Within PBEsol, V_O^0 in AlO3Ti (space group R3c) (40-atom cell, from the pure elements) is found to have a ΔEf of 6.2 eV.
Si_N^0 in CHf4N2Si (space group C2/m) (24-atom cell, from the pure elements) was studied in revPBE (remark: doubtful: it includes the strain energy of another functional's geometry), where its ΔEf equals 3.5 eV.
A sheet of HfVS4 (space group C2/m) (1 layer) was studied in PBE+D3(BJ), where its energy of cleavage equals 0.5 J/m2.
A free-standing 2D crystal of HfPtS6Zr was studied in r²SCAN+rVV10, where its ionization energy equals 6.7 eV.
V_In^0 in AsIn2P (space group P-4m2) (32-atom cell) was studied in PBE (remark: doubtful: the moment doesn't fit the electron count, so bands are partly filled on this k-mesh), where its total magnetic moment per cell equals 1.889 μB and its max. atomic spin moment ms equals 0.161 μB.
Within HSE06@PBE, a sheet of BiSb3Se2Te4 (space group Cm) (2 layers) is found to have a calculated energy gap of 0.6 eV.
Within PBE, Ge_Ga in BaCu2Ga (space group R-3m) (25% Ge) is found to have a D(E) averaged from about 0.4 eV below to about 0.4 eV above EF of 0.498 states/eV per atom.
Within PBEsol, tetragonal tungsten disilicide (space group I4/mmm) is found to have a D(E) averaged from about 0.4 eV below to about 0.4 eV above EF of 0.136 states/eV per atom.